Calculated properties

monoclinic (P21/c) Hf0.5Zr0.5O2 with La on 6.25% of the cation sites, Gd on 6.25% of the cation sites and compensating vacancies on 3.12% of the O sites, stress-free, one quasi-random Hf14Zr14La2Gd2O62 cell by r²SCAN => average clamped static dielectric constant 20.2, lowest principal low-frequency permittivity at constant strain, electronic plus ionic 17.2, median principal value of the static relative permittivity tensor, constant strain 21.1, highest principal component of the static clamped-strain permittivity 22.2
HfO$_2$ in the polar orthorhombic Pca2₁ phase with La on 6.25% of the cation sublattice, layered by filling adjacent cation planes ⊥ b in turn, and charge-compensating vacancies on 1.56% of O sites, variable-cell relaxation to zero stress, Hf$_{30}$La$_2$O$_{63}$ supercell by GGA-PBEsol => average clamped static dielectric constant 24.0, κ along the long axis a (static, fixed strain) 21.2, static relative permittivity ε$_r$ along the b axis at constant strain 25.7, static dielectric tensor component ε$_{33}$ at fixed strain, with 3 along the polar axis c 25.1
Ruddlesden-Popper Sr$_5$Ti$_4$O$_{13}$ with 2 La_Sr + 2 Al_Ti in a supercell of 2 formula units, lowest-energy configuration found, zero stress, SG P-1, ideal RP axes a ≤ b, single-domain, 0 K, strain held fixed by LDA (remark: the same calculation in r2SCAN+rVV10 missed its lab check) => mean static relative permittivity 49.3, static dielectric constant ε$_0$ in the a direction 59.9, static permittivity in the b direction 60.0, static dielectric constant along c 28.0
polar orthorhombic (Pca21) HfO2 with Y on 12.5% of the cation sites and compensating vacancies on 3.12% of the O sites, with the dopants filling adjacent cation planes in turn, normal to the polar phase's b axis, stress-free, Hf28Y4O62 cell by GGA-PBEsol => average clamped static dielectric constant 23.1, κ along the long axis a (static, fixed strain) 20.5, static relative permittivity ε$_r$ along the b axis at constant strain 23.8, static dielectric tensor component ε$_{33}$ at fixed strain, with 3 along the polar axis c 25.0
coherent rutile TiO$_2$/ZrO$_2$ multilayer with periodic (100) stacking, superlattice of 7 and 1 alternating cation planes, stress-free, P2, ideal rutile axes, clamped single domain at 0 K by r2SCAN+rVV10 with PBEsol's Born charges and ε∞ (remark: this method missed its lab check; the rutile cell can't hold a distortion that may lower it; functionals disagree on whether it's polar; the cell is polar, so this may be a frozen ferroelectric's response; undoped rutile TiO2 comes out much too soft) => mean static relative permittivity 1250, static dielectric constant perpendicular to the layers 164, static dielectric constant ε$_0$ in the a direction 164, static permittivity in the b direction 232, static dielectric constant along c 3350
perovskite-phase SrTiO$_3$ with Na occupying 2 of the Sr sites and Nb occupying 2 of the Ti sites in 8 formula units, single-domain crystal at 0 K modeled by one zero-stress SQS, strain held fixed, space group P1, pseudocubic lattice constants a ≤ b ≤ c by r2SCAN+rVV10 with PBEsol's Born charges and ε∞ (remark: this method missed its lab check; a very soft mode makes the permittivity uncertain along one axis; functionals give different space groups; the cell is polar, so this may be a frozen ferroelectric's response; its force constants are noisier than usual; omits the quantum motion that keeps real SrTiO3 non-polar) => mean static relative permittivity 138, static dielectric constant ε$_0$ in the a direction 202, static permittivity in the b direction 71.5, static dielectric constant along c 142
perovskite-phase SrZrO$_3$ with Sn occupying 6 of the Zr sites in 8 formula units, single SQS realization, relaxed to zero stress then held at constant strain, P21/m symmetry, a ≤ b ≤ c in the pseudocubic frame, monodomain state at 0 K by r2SCAN+rVV10 with PBEsol's Born charges and ε∞ (remark: this method missed its lab check) => mean static relative permittivity 18.7, static dielectric constant ε$_0$ in the a direction 18.4, static permittivity in the b direction 18.0, static dielectric constant along c 19.7
C-substituted t-phase HfO$_2$ (space group P42/nmc), 3.12% of anion sites C, 3.12% of O sites vacant for charge compensation, variable-cell relaxation to zero stress, Hf$_{32}$C$_2$O$_{60}$ supercell by GGA-PBEsol (remark: the same calculation in r2SCAN+rVV10 missed its lab check; the tetragonal cell is distorted, and is tetragonal only on average) => average clamped static dielectric constant 44.2, lowest principal low-frequency permittivity at constant strain, electronic plus ionic 23.2, median principal value of the static relative permittivity tensor, constant strain 45.7, highest principal component of the static clamped-strain permittivity 63.6
tetragonal (P42/nmc) phase of Hf$_{0.5}$Zr$_{0.5}$O$_2$ with cation-site Sc on 3.12% of cation sites and anion-site F on 1.56% of anion sites, no applied stress, one SQS realization with cell contents Zr$_{16}$Hf$_{15}$ScO$_{63}$F by r²SCAN (remark: the same calculation in r2SCAN+rVV10 missed its lab check; functionals disagree widely) => average clamped static dielectric constant 91.0, lowest principal low-frequency permittivity at constant strain, electronic plus ionic 17.7, median principal value of the static relative permittivity tensor, constant strain 105.7, highest principal component of the static clamped-strain permittivity 149.4
perovskite SrTiO3 with 6 Pb for Sr in 8 formula units, one quasi-random cell, stress-free, space group P4mm, pseudocubic axes a ≤ b ≤ c, single domain at 0 K and fixed strain by r2SCAN+rVV10 with PBEsol's Born charges and ε∞ (remark: this method missed its lab check; the cell is polar, so this may be a frozen ferroelectric's response; omits the quantum motion that keeps real SrTiO3 non-polar) => mean static relative permittivity 114, static dielectric constant ε$_0$ in the a direction 156, static permittivity in the b direction 156, static dielectric constant along c 30.5
tetragonal (P42/nmc) Hf0.25Zr0.75O2 with Ba on 3.12% of the cation sites and compensating vacancies on 1.56% of the O sites, stress-free, one quasi-random Zr24Hf7BaO63 cell by GGA-PBEsol (remark: the same calculation in r2SCAN+rVV10 missed its lab check; the tetragonal cell is distorted, and is tetragonal only on average) => average clamped static dielectric constant 38.1, lowest principal low-frequency permittivity at constant strain, electronic plus ionic 26.9, median principal value of the static relative permittivity tensor, constant strain 40.2, highest principal component of the static clamped-strain permittivity 47.3
cell of 16 ZnO formula units in the NaCl structure with 1 Be substituting for Zn, R3m, fully optimized at zero pressure, pseudocubic axes ordered a ≤ b ≤ c, single-domain fixed-cell response at 0 K by LDA (remark: the same calculation in r2SCAN+rVV10 missed its lab check) => mean static relative permittivity 23.7, static dielectric constant ε$_0$ in the a direction 23.7, static permittivity in the b direction 23.7, static dielectric constant along c 23.7
perovskite CaTiO3 with 2 Nd for Ca and 2 Al for Ti in 8 formula units, one quasi-random cell, stress-free, space group Pm, pseudocubic axes a ≤ b ≤ c, single domain at 0 K and fixed strain by GGA-PBEsol (remark: the same calculation in r2SCAN+rVV10 missed its lab check; the perovskite cell's tilts and polarity may come from its cation order; a very soft mode makes the permittivity uncertain along one axis; functionals disagree over twofold along one direction; the cell is polar, so this may be a frozen ferroelectric's response; r2SCAN+rVV10 overestimates undoped CaTiO3's permittivity) => mean static relative permittivity 162, static dielectric constant ε$_0$ in the a direction 320, static permittivity in the b direction 69.3, static dielectric constant along c 96.6
polar orthorhombic HfO$_2$ (space group 29) with a cation-site Ce fraction of 12.5%, (001) film, in-plane biaxial strain -2%, a single quasi-random Hf$_{28}$Ce$_4$O$_{64}$ configuration by r²SCAN (remark: not checked against measurements) => average clamped static dielectric constant 22.6, through-thickness static dielectric constant at fixed strain 24.5, mean high-frequency relative permittivity 5.02, κ along the long axis a (static, fixed strain) 19.9, static relative permittivity ε$_r$ along the b axis at constant strain 23.3, static dielectric tensor component ε$_{33}$ at fixed strain, with 3 along the polar axis c 24.5
tetragonal (P42/nmc) ZrO2 with Y on 3.12% of the cation sites, Gd on 3.12% of the cation sites and compensating vacancies on 1.56% of the O sites, stress-free, one quasi-random Zr30YGdO63 cell by HSE06 (remark: the same calculation in r2SCAN+rVV10 missed its lab check) => average clamped static dielectric constant 44.1, lowest principal low-frequency permittivity at constant strain, electronic plus ionic 21.0, median principal value of the static relative permittivity tensor, constant strain 54.5, highest principal component of the static clamped-strain permittivity 57.0
HfO$_2$ (polar orthorhombic Pca2₁) doped with Li on 6.25% of the cation sublattice and charge-balanced by vacancies on 4.69% of O sites, no applied stress, one SQS realization with cell contents Hf$_{30}$Li$_2$O$_{61}$ by LDA => average clamped static dielectric constant 23.6, κ along the long axis a (static, fixed strain) 19.1, static relative permittivity ε$_r$ along the b axis at constant strain 23.5, static dielectric tensor component ε$_{33}$ at fixed strain, with 3 along the polar axis c 28.3